Formula, Case, Functional, Remark, Stable charge state q at EF = EV (Al0.25Ga0.75N) [e], "q(EF = E_CBM), Al0.25Ga0.75N [e]"
O vacancy near the interface of SiO2 deposited on the polar faces of Al0.25Ga0.75N, "1.4 Å into amorphous SiO2 from interface 1 (metal-polar Al0.25Ga0.75N(0001)/SiO2), site bonded to 1 Ga and 2 Si", HISS, one site in one model; shallow levels aren't counted; includes a wider rearrangement of the stack, 2, -2
an N vacancy near the interface of Al2O3 on Al0.25Ga0.75N(0001), "1.5 Å into the Al0.25Ga0.75N from interface 1, the Ga face, (0001), of Al0.25Ga0.75N against Al2O3", HSE06, one site in one model; shallow levels aren't counted; the defect moves or rebonds away from this site; a lower state of another sort isn't counted, 3, 1